DFT results

Th2(CN2)N2 in P-3m1 by r²SCAN+rVV10 => net spin moment 0.00 μB per atom
BaS2 in C2/c by r2SCAN meta-GGA => D_calc 3.74 g cm⁻³, energy above the convex hull of competing phases -8 meV/atom, cohesive energy E_c 4.32 eV atom⁻¹; vs experiment: density 3.84 g/cm³ (YbS2 type, single crystal, X-ray density, X-ray diffraction)
NaNiSn3 in Pm-3m by r2SCAN meta-GGA => volume per atom 25.2 Å^3/atom
YPtSi in P-6m2 by r2SCAN meta-GGA => formation enthalpy -1.25 eV atom⁻¹
LiCr(CO3)2 in R-3 by r²SCAN+U => D_calc 3.29 g cm⁻³, energy above the convex hull of competing phases -53 meV/atom
LaPt2Be in P6222 by r2SCAN meta-GGA => theoretical E_g 0.00 eV
Li3ScO3 in Pm-3m by r²SCAN+rVV10 => D_calc 2.62 g cm⁻³, energy above the convex hull of competing phases 92 meV/atom, cohesive energy E_c 5.17 eV atom⁻¹
CsSrCuC4 in Cm by r2SCAN meta-GGA => D_calc 3.20 g cm⁻³, energy above the convex hull of competing phases 351 meV/atom, cohesive energy E_c 5.00 eV atom⁻¹